Calculated properties

We ran RPBE on r2SCAN geometries on calcium at the titanium position (Ca(Ti)) in orthorhombic TiSi (Pnma, No. 62) (remark: not checked against measurements) and found that its solution energy of Ca relative to bulk Ca and bulk Ti is 2.36 eV.
We ran harmonic transition-state theory on optB88-vdW//rev-vdW-DF2 on the reaction SiH3CH3* → CH3* + SiH3* on Co/Si-terminated CoSi(100) precovered with 3.2 Me-amd per nm² (1.56 nm² cell, Me-amd: N,N'-dimethylacetamidinate) (remark: the same calculation in rev-vdW-DF2 missed its lab check on clean surfaces' barriers; it may split as it lands; the layer has a lower arrangement that the search missed) and found that its log₁₀ of the forward rate constant kf (s⁻¹) at 200 °C is -1.8, its log₁₀ of the forward rate constant kf (s⁻¹) at 300 °C is 0.7 and its log₁₀ of the forward rate constant kf (s⁻¹) at 400 °C is 2.5.
We ran HSE06 hybrid DFT on B on Si's site next to a vacancy of N in β-Si3N4 (P63/m) (on the N site with 3 Si neighbours at a mean 1.73 Å, net spin 1 μB at charge +1 and 0 μB at charge 0) (remark: one charge is never the lowest (negative U); from an extrapolated curve; such barriers missed their lab check, and real ones can be far lower) and found that its classical barrier for electron capture at charge state +1 (configuration-coordinate diagram) is 2.02 eV, its Marcus activation energy for electron capture by the defect in charge state +1 is 1.99 eV, its Eb,p (classical, CC diagram, q = 0 before capture) is 0.09 eV and its Marcus barrier for hole capture in charge state 0 is 0.10 eV.
We ran r2SCAN meta-GGA on an O vacancy with added H and OH near the interface of SiO2 on the polar faces of 4H-SiC (0.7 Å into the amorphous SiO2 from interface 2, the C face, (000-1), of 4H-SiC against SiO2) (remark: one site in one model; a lower structure may be missing; its depth differs with its charge; not checked against measurements) and found that its binding energy (positive if bound) relative to a free H atom and a free OH radical (charge 0 before and after) is 8.29 eV, its binding energy (positive if bound) relative to a free H atom and a free OH radical (Fermi level at the VBM of 4H-SiC) is 8.29 eV, its binding energy (positive if bound) relative to a free H atom and a free OH radical (Fermi level at mid-gap of 4H-SiC) is 8.29 eV and its binding energy (positive if bound) relative to a free H atom and a free OH radical (Fermi level at the CBM of 4H-SiC) is 8.29 eV.
When the tantalum–nitrogen complex (Ta(Hf)–N(O)) in ferroelectric orthorhombic HfO2 (defect charge 0, O site with CN = 4, C1 point symmetry) is calculated with PBEsol at r2SCAN's lattice, the nitrogen–tantalum bond distance in the defect center is 1.976 Å.
We ran RPBE ΔSCF on r2SCAN+rVV10 geometries on a surface Si atom (bonded to 3 Co and 3 Si, and to Ta of the adsorbate; level with the adsorbate-free surface's top heavy atom) beside intact adsorbed TaF5 on adsorbate-free (111) surface of CoSi2 with Si/Co/Si as its top three atomic layers (surface coverage 0.91 nm⁻²) (remark: its lab check passed, but had no case like this; partly dissociated, with a bond stretched by over 18%) and found that its Si 2p3/2 core-level binding energy relative to EF (calibrated against one experimental peak) is 98.78 eV and its Si 2p3/2 core-level shift with respect to the substrate line is -0.72 eV.
When the beryllium–iron complex (Be(i)–Fe(Ga)) in wurtzite GaN (charge +1, Cs symmetry, local vibrational mode: the 5th highest of 7, in a phonon gap) is calculated with r2SCAN meta-GGA, the squared amplitude of the normalized mass-weighted eigenvector on a Ga atom 2.61 Å from the defect Be is 0.02 and the inclination to the c axis of the motion of the beryllium atom in the defect is 5 deg.
We ran HSE06 hybrid DFT on an N dangling bond (backed by two Si) near the interface of Si3N4 on Si(001) (0.6 Å into the Si from interface 1) (remark: one site in one model; one charge is only metastable; this method failed its lab check) and found that its +1/0 CTL with respect to the VBM of Si is -0.25 eV.
We ran PBEsol on HSE06 geometries on the scandium–aluminum complex (Sc(Mg)–Al(Mg)) in periclase (MgO) (charge +1, spin 1/2, about C2v symmetry, nucleus: Al with 6 O at 1.93 to 1.99 Å, part of the defect, 3.02 Å from the atom with the most spin) (remark: the isotropic part lacks core polarization) and found that its ²⁷Al isotropic hyperfine coupling constant is 116 MHz and its axial part b of the aluminum-27 hyperfine interaction (A∥ = A_iso + 2b) is 0.34 MHz.
When interstitial oxygen (O(i)) in cubic TiC (Fm-3m, No. 225) (ground-state site, kick-out geometry with O on the C site, O neighbors: 6 Ti and 1 C, matrix C shifted off-lattice, O source: H2O, by-product: H2) is calculated with PBEsol on rescaled r2SCAN geometries (remark: not checked against measurements), the E_sol (no ZPE) is 1.35 eV and the solution energy including r2SCAN zero-point energy is 1.12 eV.
When a free-standing ZrO2 slab (parent phase: polar orthorhombic Pca21, orientation: (111), cation layers: 6) (polar axis c, with 1 × (OH⁻ added on the positive face and H⁺ added on the negative face), doped with 1 Ge for Zr per 46 Å² cell, dopants in the outermost cation layer at the polarization's positive face) is calculated with r2SCAN+rVV10 (remark: not checked against measurements), the mean effective co-ordination number of germanium is 4.8, the mean Ge bond distance is 1.856 Å, the mean Ge Bader charge is 2.45 e and the mean bond-vector change far from the dopant atoms is 0.01 Å.
We ran HSE06 on r2SCAN geometries on an In atom (bonded to 6 O; 2.56 Å from the defect) at interstitial H (charge -1; as a hydroxyl; nearest metals Ga at 2.2 Å, In at 2.6 Å, Ga at 2.8 Å, Ga at 2.8 Å and Ga at 3.1 Å) in a-InGaO (In:Ga = 1:5) (remark: such values missed their lab check, which had only other elements; a learned potential made the glass; metals trap two of the electrons, and in HSE06 such forms are almost never as stable as charge +1; includes a lasting rearrangement of the glass; the sign means little, as η is near 1) and found that its ¹¹⁵In NQCC (C_Q) is 117 MHz.